[transition-state theory on r2SCAN+rVV10 (no better than guessing on published processes)] bare Cu(111) versus bare amorphous HfO2, initial uptake of HfCl4 after the inhibitor (dimethylamino)trimethylsilane (100 Pa; a full layer wherever it stays), precursor at 10 Pa (remark: this method missed its lab check on sticking probabilities; first steps on ideal surfaces, not a film's selectivity; one patch of a glass that a learned potential made; the limits are for a further step that takes 1 s or no time; this approach missed its lab check on selectivity; uptake on bare HfO2 may be too high): lower limit of log10 of the uptake rate on Cu(111) over that on bare HfO2 (150 °C) = -3.0, lower limit of log10 of the uptake rate on Cu(111) over that on bare HfO2 (250 °C) = -5.5, lower limit of log10 of the uptake rate on Cu(111) over that on bare HfO2 (350 °C) = -7.2, upper limit of log10 of the uptake rate on Cu(111) over that on bare HfO2 (150 °C) = 0.0, upper limit of log10 of the uptake rate on Cu(111) over that on bare HfO2 (250 °C) = 0.0, upper limit of log10 of the uptake rate on Cu(111) over that on bare HfO2 (350 °C) = 0.0
[rev-vdW-DF2] conversion of adsorbed CH2CHCH and adsorbed oxygen into adsorbed CHCHCH and adsorbed OH on Ni(111) (remark: not checked against measurements): reaction energy for separately adsorbed reactants and products = 0.09 eV
[RPBE ΔSCF on r2SCAN+rVV10 geometries] clean NiAl(110), surface Al atom (bonded to 6 Ni and 4 Al, and to N of the adsorbate; 0.1 Å above the adsorbate-free surface's top heavy atom) beside intact adsorbed NH2, coverage 1.08 per nm² (remark: its lab check passed, but had no case like this): ΔE_B(Al 2p3/2) relative to the substrate line = 0.24 eV
[ωB97M-V/SMD//B3LYP-D4] aqueous cleavage of the Si-O bond of SiH2(OH)-OSiH3 (a cluster model of hydrogen silsesquioxane) by acid hydrolysis with H3O⁺, 3 further explicit waters, etchant at 1 mol/L, associative path (remark: this method missed its lab check; probably too high, as the hydronium must stay beside the bond): free energy of the pre-reaction complex with respect to the isolated reactants at 25 °C = 33.6 kJ/mol, G_rel of the intermediate (adduct, 25 °C, separated reactants as reference) = 79.4 kJ/mol, Gibbs free energy of the product complex relative to the separated reactants at 25 °C = 54.4 kJ/mol
[PBE0-D3(BJ) on r2SCAN+rVV10 geometries] carbon-doped oxide (SiCOH) with two CH3 for every three Si (amorphous Si27C18O45H54 model), reaction Si-CH3 + NH3 → Si-NH2 + CH4 of one molecule with one Si-CH3 bond, at one 1.83 Å bond picked for a low transition state, with the attacked Si bonded to 3 O and 1 C, and the leaving C to 3 H and 1 Si at angles of 110°, 110° and 113° to the bond (remark: barely checked against measurements; the glass is a bond-switching model; probably about 0.2 eV too low, to judge by coupled cluster on molecules): transition-state energy relative to the gas-phase molecule and pristine glass = 1.87 eV, activation energy relative to the molecule's lowest-energy state next to the bond = 1.52 eV
[r2SCAN] Cu (space group Fm-3m, no. 225), Ge substituting for Cu at an extrinsic stacking fault (ESF) on (111): QTAIM charge of Ge in the site adjacent to the fault plane = -0.04 e, nearest-neighbour distance of Ge at the site closest to the fault plane = 2.548 Å, germanium Bader net charge away from the fault (bulk-like site) = -0.04 e, shortest interatomic distance to Ge at a site far from the fault = 2.549 Å, relaxation volume at a bulk-like site far from the fault plane = 3.6 Å^3
[transition-state theory with Eckart tunneling on CCSD(T)//ωB97X-D3(BJ)] gas-phase silylation reaction SiH3I + SiH4 → Si2H6 + HI (remark: not checked against measurements; its basis overbinds saddles with such heavy atoms, so the barrier is probably too low): log10 rate constant (cm3 molecule-1 s-1, 100 °C, high-P limit) = -43.6, log10 rate constant (cm3 molecule-1 s-1, 200 °C, high-P limit) = -36.9, log10 rate constant (cm3 molecule-1 s-1, 300 °C, high-P limit) = -32.5, log10 rate constant (cm3 molecule-1 s-1, 400 °C, high-P limit) = -29.3
[r2SCAN+rVV10] Pca2₁ ZrO2 with 6.25% Ce on the cation sites, (001) film at -3% biaxial strain, one quasi-random Zr30Ce2O64 cell, uniform polarization reversal with oxygen crossing the cation planes, through Pbcm: average volume per cation in the transition-state structure = 32.93 Å^3, computed VBM–CBM gap (at the transition state) = 2.37 eV
[RPBE//rev-vdW-DF2] reaction SiF* → F* + Si* on Mo/Si-terminated tetragonal MoSi2(110): E_TS − E_IS, with the adsorbed reactant as initial state = 0.87 eV
[r2SCAN] ScAl3 (space group Pm-3m, no. 221), freestanding NW (wire axis ∥ [100], D = 0.92 nm), 16 atoms per repeat, as Al12Sc4: electronic density of states at the Fermi energy, N(E_F) = 0.329 states/(eV atom)
[LDA] perovskite compound BaZrO3, (001) film at +1% biaxial strain, space group Fmmm, pseudocubic axes a ≤ b (remark: not checked against measurements; its symmetry isn't settled): unit-cell dimension a = 4.187 Å, unit cell parameter b = 4.187 Å, unit-cell edge length c = 4.118 Å, formula-unit volume = 72.21 Å^3, avg. ∠M–X–M (X = anion linking MX₆ octahedra) = 172.1 °
[r2SCAN+rVV10] a-Si3N4 with 4.3 NH2/nm² and 4.3 NH/nm², dicarbonyl(methylcyclopentadienyl)(nitrosyl)molybdenum adsorbed on a full inhibitor layer of acetylacetone (enol) (bound by Hacac + NH2* → C5H7O2* + NH3; 3.4 per nm²), less one molecule per cell,, 1.16 nm² cell (remark: one patch of a glass that a learned potential made; the slab has a lower form): nearest-neighbor distance from the molecule's C to inhibitor H = 2.50 Å, elevation of the precursor's Mo above the highest non-hydrogen atom of the undisturbed layer = 1.4 Å, net Bader charge of the adsorbed molecule = -0.01 e
[transition-state theory with Eckart tunneling on r2SCAN-D4//ωB97X-D3(BJ)] protolytic elimination of HF from MoF6 + H2O2 to form Mo(OOH)F5 in the gas phase (remark: the same calculation in ωB97M-V missed its lab check on rates): log10 rate constant (cm3 molecule-1 s-1, 100 °C, high-P limit) = -19.1, log10 rate constant (cm3 molecule-1 s-1, 200 °C, high-P limit) = -18.1, log10 rate constant (cm3 molecule-1 s-1, 300 °C, high-P limit) = -17.3, log10 rate constant (cm3 molecule-1 s-1, 400 °C, high-P limit) = -16.8
[PBE0-D3(BJ)//ωB97X-D3(BJ)] gaseous RuFCl⁺, quartet, cation of: chlorofluororuthenium (remark: the doublet is spin-contaminated, so the true gap may differ much): E_elec(S = 1/2) − E_elec(S = 3/2) = 0.50 eV
[r2SCAN+rVV10] Pca2_1 HfO2:(La,Ce) with 6.25% La and 3.12% Ce on the cation sublattice and 1.56% charge-compensating V_O on the O sublattice, stress-free, one quasi-random Hf29La2CeO63 cell, uniform polarization reversal with the polar and spacer layers swapping roles (remark: this method missed its lab check; another path to the same state is lower; real films switch at far lower fields): forward intrinsic coercive field (maximum-slope estimate from the switching path) = 14.8 MV/cm, backward intrinsic coercive field (maximum-slope estimate from the switching path) = 12.3 MV/cm
[transition-state theory on rev-vdW-DF2//r2SCAN+rVV10] bare W(110), (cyclopentadienyl)tris(dimethylamido)hafnium adsorbed on a full inhibitor layer of 1-hexyne (bound by BuCCH → C6H9* + ½ H2; 5.4 per nm²), 1.48 nm² cell, gas at 10 Pa (remark: not checked against measurements; with estimated vibrations): log10 of the fractional coverage of physisorbed or chemisorbed intact molecules in equilibrium with the gas at 250 °C, not counting reactions = -11.0